Computed values

According to SG4, rhombohedral Sr6AgPt [R-3, rhombohedral] (remark: doubtful: it includes the strain energy of another functional's geometry) has a ΔH_mix relative to Sr3Pt (R-3c) and Sr3Ag (R-3c) of -11.59 meV per atom.